Simulation summary

Compound; Space group; Method; Result
V3Mn2Al3; Immm; r2SCAN meta-GGA; "Curie temperature (Tc) 1730 K; T_MFA 2490 K; Weiss temperature θW -2370 K; width of the magnon spectrum 851 meV"
RbCo2F6; C2/m; r2SCAN+U; "energy above the ground-state hull 47 meV/atom; density ρ 3.57 g/cm³"
ScPdCuGa; F-43m; r2SCAN meta-GGA; "lightness (L*) 75; CIELAB a* (+ red, − green) 12; b* value 20; CIELAB chroma 24"
La4MnZn; C2/m; r2SCAN meta-GGA; mean atomic volume 30 Å³/atom